When an extra O atom in amorphous Ir45Ta55 (in one cell, at the highest saddle of the easiest endless path, with nearby atoms Ta 2.01, Ta 2.04, Ta 2.12, Ir 2.21 Å away, without zero-point energy) is calculated with PBEsol on rescaled r2SCAN geometries (remark: not checked against measurements; for H in metallic glasses such barriers are mostly above the measured ones; a learned potential made the glass), the E_a per atom for permeation from triplet O₂(g) is -1.45 eV. We ran r2SCAN-D4//ωB97X-D3(BJ) on the reaction CFClI₂(g) + e⁻ → CFClI⁺(g) + I⁻(g) + e⁻ (remark: not checked against measurements) and found that its minimum energy thermochemically required for the reaction at 0 K is 6.57 eV. When the reaction Br* + H* → HBr(g) (recombinative desorption) at the two atoms of one dimer (Ge-Br and Ge-H) on otherwise H-terminated Si(001)-(2×1) (periodic surface cell, 2.36 nm²) is calculated with HSE06-D3(BJ)//r2SCAN+rVV10 (remark: not checked against measurements), the E_rxn to fully separated products is 2.42 eV, the reaction energy to the adsorbed products, before desorption is 1.96 eV and the energy of desorption of the gaseous product is 0.46 eV. When the Li + In system (two neutral atoms in free space) (lowest state identified, atoms colliding head-on, vs. initial relative kinetic energy) is calculated with scalar-relativistic LDA (remark: not checked against measurements), the closest-approach distance at 1 eV is 1.827 Å, the closest-approach distance at 3 eV is 1.600 Å, the closest-approach distance at 10 eV is 1.291 Å, the closest-approach distance at 30 eV is 1.013 Å, the closest-approach distance at 100 eV is 0.745 Å and the closest-approach distance at 300 eV is 0.518 Å. We ran r2SCAN+rVV10 on one Pb atom on free-standing pristine monolayer h-BN (at the transition state for passing through) and found that its vertical distance from the sheet midplane is 0.38 Å, its net atomic charge of Pb from Bader analysis is 0.75 e, its site-projected moment of Pb (Hirshfeld scheme) is 0.00 μ_B, its spin moment of the whole cell (N↑ − N↓) is 0 μ_B, its r_min(Pb–N) is 2.14 Å and its r_min(Pb–B) is 2.17 Å. When an O atom (bonded to 1 In, 1 Ga and 1 Zn; 3.01 Å from the defect) at an O vacancy holding one H (charge -1; as H on metal; the missing O was bonded to 1 In, 1 Ga and 1 Zn; nearest metals Zn at 1.9 Å, In at 2.2 Å, Ga at 2.4 Å, Ga at 3.0 Å and Ga at 3.4 Å) in amorphous multicomponent oxide with In, Ga and Zn cations in a mole ratio of 2:1:1 is calculated with r2SCAN (remark: not checked against measurements; a learned potential made the glass; metals trap two of the electrons, and in HSE06 such forms are almost never as stable as charge +1; includes a lasting rearrangement of the glass; without the cell's charged background, about 0.2 eV higher per unit of positive charge; with the core hole its sign may differ), the O 1s binding energy shift in the initial-state approximation, relative to the O mean in the pristine film is -0.26 eV and the initial-state O 1s core-level binding energy shift relative to the same atom in the defect-free structure is -0.05 eV. When the gas-phase DEA reaction CF₃CH₂CH₃ + e⁻ → CF₃CH₂CH₂ + H⁻ (parent molecule: 1,1,1-trifluoropropane) is calculated with ωB97M-V//ωB97X-D3(BJ) (remark: not checked against measurements), the minimum energy thermochemically required for the reaction at 0 K is 3.59 eV. When a 2-atom Ni cluster on a free monolayer of MoS2, with one top S in 16 missing (unreacted with the surface) is calculated with r2SCAN+rVV10 (remark: this method missed its lab check; only one of the forms has an atom in the vacancy), the energy of the heaped or upright form less the flat-lying form is 2.35 eV. When the decomposition of adsorbed Al(acac)Cl₂ to adsorbed AlCl₂ and an adsorbed acetylacetonate ligand on the Al/Co-terminated (110) surface of CoAl (acac: acetylacetonate) is calculated with r2SCAN+rVV10//rev-vdW-DF2 (remark: this method puts whole depositions too far uphill; the slab's lower magnetic state isn't used), the reaction energy E_rxn, non-interacting separate adsorbates is 0.66 eV. We ran HSE06 on B at the Si position paired with Mg at the Si position in alpha-quartz silica (charge -2, spin 1/2, about C1 symmetry, nucleus: B with 4 O at 1.44 to 1.47 Å, part of the defect, 1.47 Å from the atom with the most spin) (remark: in a test radical the isotropic part was over 25% off the all-electron value) and found that its A(¹¹B) principal value (smallest in magnitude) is -12.7 MHz, its principal ¹¹B hyperfine coupling constant with the second-largest absolute value is -23.9 MHz, its ¹¹B hyperfine tensor eigenvalue of largest magnitude is -25.8 MHz and its part of the ¹¹B hyperfine constant a_iso due to core-electron spin polarization is 2.35 MHz. We ran harmonic transition-state theory on optB88-vdW//rev-vdW-DF2 on the surface step BH₃* + Cl* → BH₂* + HCl* on the (111) face of copper (remark: the same calculation in rev-vdW-DF2 missed its lab check on barriers) and found that its lg(k_f/s⁻¹) at 200 °C, site-normalised, unit coverages is -2.7, its lg(k_f/s⁻¹) at 300 °C, site-normalised, unit coverages is 0.2, its lg(k_f/s⁻¹) at 400 °C, site-normalised, unit coverages is 2.2 and its common logarithm of the rate constant of the back reaction in s⁻¹ per site, at 300 °C and unit coverages is 11.0. We ran transition-state theory on HSE06-D3(BJ)//r2SCAN+rVV10 with a CCSD(T) cluster correction on the reaction NH3(g) → NH2* + H* (dissociative adsorption) at the two atoms of one dimer (bare Si and bare Si) on otherwise H-terminated Si(001)-(2×1) (periodic surface cell, 2.36 nm²) (remark: r2SCAN+rVV10 missed its lab check on barriers) and found that its decadic logarithm of the rate per available site in 1/s, from the gas phase over the barrier, at 1 Torr and 600 °C is 4.6, its decadic logarithm of the rate per available site in 1/s, from the gas phase over the barrier, at 1 Torr and 800 °C is 4.3, its decadic logarithm of the rate per available site in 1/s, from the gas phase over the barrier, at 1 Torr and 1000 °C is 4.1, its log10(k/s⁻¹) from the adsorbed state at 400 °C is 6.7, its log10(k/s⁻¹) from the adsorbed state at 600 °C is 8.1 and its log10(k/s⁻¹) from the adsorbed state at 800 °C is 9.0. When a native Al interstitial in Al₅W (P6₃22, #182) (aluminum split-interstitial pair on the aluminum sublattice, minimum-energy dumbbell found) is calculated with r2SCAN + dilute-defect thermodynamics with r2SCAN vibrations (remark: not checked against measurements), the log₁₀ of the thermal-equilibrium defect concentration per lattice site at 400 °C at exact stoichiometry is -32.3, the base-10 logarithm of the equilibrium number of defects per lattice site at 400 °C in off-stoichiometric material with 0.2 at.% excess aluminum is -30.9 and the base-10 logarithm of the equilibrium number of defects per lattice site at 400 °C in off-stoichiometric material with 0.2 at.% excess tungsten is -33.9. We ran B2GP-PLYP-D3(BJ)//ωB97X-D3(BJ) on the gas-phase dissociation TaOBr2 → TaOBr + Br (remark: not checked against measurements; a ground state's spin is unsure) and found that its ΔE_diss(0 K) is 4.67 eV. When SiH₃OCH(CH₂N(CH₃)₂)(CH₃)_ad → dmap_ad + SiH₃_ad at the (100) surface of Ni₂Si (δ phase, Ni-terminated, b < a < c) (dmap: 1-dimethylamino-2-propoxide) is calculated with harmonic transition-state theory on r2SCAN+rVV10//rev-vdW-DF2 (remark: the same calculation in rev-vdW-DF2 missed its lab check on barriers; it probably has a faster way to split), the log10(k_f/s⁻¹) at 200 °C is -3.2, the log10(k_f/s⁻¹) at 300 °C is -0.5, the log10(k_f/s⁻¹) at 400 °C is 1.5, the common logarithm of the rate constant of the back reaction in s⁻¹ per site, at 300 °C and unit coverages is -1.4 and the log10 of the fraction of gas-phase collisions with the surface that lead to reaction at 300 °C is 0.0. When Y₃WB₇ (Cmcm, #63) (r2SCAN-relaxed structure, a < c < b) is calculated with r2SCAN + Boltzmann transport with a constant relaxation time (remark: this method missed its lab check on Hall coefficients for a constant mean free path), the ordinary low-field Hall coefficient R_H for B ∥ a at 295 K (negative for electrons) is -35.3 ×10⁻¹⁰ m³/C, the normal Hall coefficient at 295 K (low field along b, negative for n-type conduction) is -67.7 ×10⁻¹⁰ m³/C, the weak-field ordinary Hall constant at 295 K for a c-axis field (positive if hole-like) is -1.67 ×10⁻¹⁰ m³/C and the orientationally averaged weak-field ordinary Hall coefficient at 295 K is -34.9 ×10⁻¹⁰ m³/C. We ran CCSD(T)//ωB97X-D3(BJ) on the reaction IrF(NH₂)(g) + e⁻ → IrF(g) + NH₂⁺(g) + 2e⁻ (remark: not checked against measurements; includes a large, rough spin-orbit shift; a ground state's spin is unsure) and found that its minimum energy thermochemically required for the reaction at 0 K is 14.96 eV. When the gas-phase DEA reaction RuCl₂(CO)₃ + e⁻ → RuCl(CO)₃ + Cl⁻ is calculated with PBE0-D3(BJ)//ωB97X-D3(BJ) (remark: not checked against measurements), the minimum energy thermochemically required for the reaction at 0 K is -0.54 eV. We ran r2SCAN+rVV10 on Si(OEt)4 adsorbed on amorphous Al2O3 with 7.2 F per nm² (coverage 0.45 per nm², intact) (remark: one small patch, and a learned potential made the glass; the surface is metastable, as it has a lower form) and found that its shortest adsorbate–surface O–Al distance is 1.95 Å, its largest change in d(C–O) from the free to the adsorbed molecule is 0.069 Å, its largest change in d(Si–O) from the free to the adsorbed molecule is 0.054 Å and its maximum change in C–C bond length upon adsorption is -0.013 Å. When gaseous CFClBr (name: bromochlorofluoromethyl radical) is calculated with B2GP-PLYP-D3(BJ)//ωB97X-D3(BJ), the adiabatic ionisation potential (AIP) is 8.07 eV. We ran PBE0-D3(BJ)//ωB97X-D3(BJ) on the gas-phase dissociative ionization e⁻ + Ti(OiPr)3 → Ti(OiPr)2 + OiPr⁺ (rearranged) + 2 e⁻ (remark: not checked against measurements) and found that its minimum energy thermochemically required for the reaction at 0 K is 10.21 eV. We ran RPBE//rev-vdW-DF2 on the reaction Sc(N(CH3)2)3(g) + 3 Al(C2H5)3(g) → Al3Sc(s) + 3 CH3NCH2(g) + 9 C2H4(g) + 6 H2(g) (remark: this method missed its lab check, putting depositions too far uphill) and found that its reaction energy (electronic) is 9.23 eV, its reaction Gibbs energy at 200 °C with all gaseous species at partial pressures of 1 bar is -1.13 eV, its reaction Gibbs energy at 300 °C with all gaseous species at partial pressures of 1 bar is -2.93 eV and its reaction Gibbs energy at 400 °C with all gaseous species at partial pressures of 1 bar is -4.72 eV. When a-InGaZnO₄ (cooled at 270 K/ps) with interstitial H (N = 168 atoms, sample 4, E_F − E_CBM = 0, with respect to ½H₂) is calculated with DD-PBE0 (remark: a learned potential made the glass; not checked against measurements), the formation energy at the most stable site in charge state +1 is -0.83 eV and the formation energy at the most stable site in charge state -1 (hydride only at charge -1) is -0.16 eV. We ran rev-vdW-DF2 on the bond-breaking step that turns adsorbed HCO into adsorbed CH plus oxygen adatom on N/Ti-terminated TiN(100) (remark: this method missed its lab check) and found that its forward barrier E_a,fwd, referenced to the adsorbed reactant is 0.83 eV. We ran r2SCAN with a full core hole on an O atom (neighbours Zn at 2.02 Å (which has 4 O), Zn at 2.05 Å (4 O), Zn at 2.11 Å (4 O), In at 2.13 Å (5 O); 2.62 Å from the defect) at an O vacancy (charge 0; the missing O was bonded to 2 In, 1 Ga and 1 Zn; nearest metals In at 1.7 Å, Zn at 1.9 Å, In at 2.5 Å, Ga at 2.6 Å and Zn at 3.5 Å) in amorphous multicomponent oxide with In, Ga and Zn cations in a mole ratio of 4:2:3 (remark: such values missed their lab check; a learned potential made the glass; it may ionize in a larger cell) and found that its defect-induced shift of the same atom's O K-edge onset is -0.15 eV and its O K-edge XAS spectral centroid relative to that of the same atom in the absence of the defect is -0.21 eV. We ran PBEsol on r2SCAN geometries on an excess Na atom in non-crystalline CaMgSi₂O₆ (charge: +1, configurational average over supercells) (remark: not checked against measurements; a learned potential made the glass) and found that its overall barrier to travel 10 Å from the most stable position is 1.76 eV. We ran HSE06 on oxygen vacancy in amorphous In–Ga–O (In:Ga = 1:1) (E_F at the CBM, referenced to ½O₂) (remark: a learned potential made the glass; not checked against measurements) and found that its standard deviation of the formation energy over sites, charge state +2 is 0.76 eV. We ran scalar-relativistic CCSD(T) on the Pd + Ir system (two neutral atoms in free space) (lowest state identified, atoms colliding head-on, vs. initial relative kinetic energy) (remark: not checked against measurements; lacks spin-orbit coupling, which matters here) and found that its closest-approach distance at 1 eV is 1.903 Å, its closest-approach distance at 3 eV is 1.819 Å, its closest-approach distance at 10 eV is 1.651 Å, its closest-approach distance at 30 eV is 1.446 Å and its closest-approach distance at 100 eV is 1.196 Å. When cleavage along the (111) plane of gold (Fm3̄m, #225) (bulk interplanar distance at the cut d = 2.38 Å) is calculated with r2SCAN, the traction at a rigid opening displacement of 0.15 Å is 8.49 GPa, the traction at a rigid opening displacement of 0.3 Å is 12.0 GPa, the traction at a rigid opening displacement of 0.45 Å is 12.9 GPa, the traction at a rigid opening displacement of 0.6 Å is 12.3 GPa, the traction at a rigid opening displacement of 0.8 Å is 10.7 GPa and the traction at a rigid opening displacement of 1.05 Å is 8.52 GPa. When wurtzite AlN doped with La (25% of all cation sites), with the dopants filling adjacent c-planes in sequence (unstressed, Al₃₆La₁₂N₄₈ simulation cell, collective (uniform) polarization switching through a layered hexagonal intermediate structure) is calculated with PBEsol (remark: not checked against measurements), the energy of the switched state relative to the initial state, with the dopant sites unchanged is 0.8 meV per formula unit and the c-axis spontaneous polarization, half the polarization change on switching is 111.8 μC cm⁻². We ran transition-state theory on r2SCAN+rVV10 with PBEsol's prefactor on an isolated Ru adatom at the A step of stepped Rh(111) (square microfacet) (remark: this method missed its lab check on barriers; functionals disagree on its spin; the slab's magnetism may be an artefact; the prefactor is assumed, and may be tenfold off) and found that its per-path rate constant for interlayer exchange down the step at 25 °C is 4.1e+08 s⁻¹, its per-path rate constant for interlayer exchange down the step at 100 °C is 2.6e+09 s⁻¹, its per-path rate constant for interlayer exchange down the step at 250 °C is 2.1e+10 s⁻¹ and its per-path rate constant for interlayer exchange down the step at 400 °C is 6.9e+10 s⁻¹. When Se adatom on freestanding monolayer 1T-ZrSe₂ is calculated with HSE06 (remark: such sites, shapes and spins missed their lab check), the total spin magnetisation (q = +2) is 0.0 μ_B, the total spin magnetisation (q = +1) is 1 μ_B, the total spin magnetisation (q = 0) is 0.0 μ_B, the total spin magnetisation (q = -1) is 1 μ_B and the total spin magnetisation (q = -2) is 0.0 μ_B.